GGA-PBEsol gives gamma-manganese monosulfide (at 2 GPa) (remark: not the ground state) a net magnetization of 2.39 μ_B/atom. RPA@PBEsol predicts that Fe2BeSi (Fm-3m, no. 225) (remark: doubtful: it includes the strain energy of another functional's geometry) has a formation energy from the elements of -0.28 eV atom⁻¹. SOGGA predicts that Cr4Ta5 (I4/mmm, no. 139) (remark: doubtful: it includes the strain energy of another functional's geometry) has a formation energy from the elements of 0.04 eV atom⁻¹. vdW-DF2 predicts that InSeS (C2/m, no. 12) has a harmonic mean of the directional hole effective masses of 0.456 mₑ, a Voigt–Reuss–Hill shear modulus of 17.20 GPa, an E_Hill of 44.04 GPa and an isotropic Poisson ratio (VRH) of 0.280. LDA gives ZnTl2F4 (I4/mmm, no. 139) a computed minimum vertical band gap of 3.305 eV. r²SCAN+SOC predicts that MoV3C4 (I4/mmm, no. 139) has a formation energy from the elements of -0.42 eV atom⁻¹. MACE-MPA-0 (machine-learned potential) gives V2CrFe (Fm-3m) (on the lattice of V2MoFe) a Voigt–Reuss–Hill shear modulus of 79.00 GPa, an E_Hill of 198.8 GPa, an elastic stiffness constant C11 of 260.8 GPa, an elastic stiffness constant C12 of 74.91 GPa, an elastic stiffness constant C44 of 70.86 GPa and an isotropic Poisson ratio (VRH) of 0.258. r²SCAN predicts that Ni7PtB4 (Cmm2, no. 35) has a K0 of 275 GPa. r²SCAN predicts that ordered In2Ga0.5Al0.5Pd (P-6m2, no. 187) has a DOS near EF (about ±0.2 eV) of 0.380 states/eV per atom. r²SCAN+D3(BJ) gives Pt2ZrVS8 (P3m1, no. 156) (at 0.5 GPa) an atomic volume of 19.0 Å³/atom. HSE gives PbNi8Gd2Ge (Immm, no. 71) a DOS near EF (about ±0.4 eV) of 0.431 states/eV per atom, a spin polarization P close to the Fermi level of 4.84 % and a maximum local spin moment of 7.061 μ_B. LDA predicts that hexachlorobenzene (C6Cl6) has a computed minimum vertical band gap of 3.200 eV.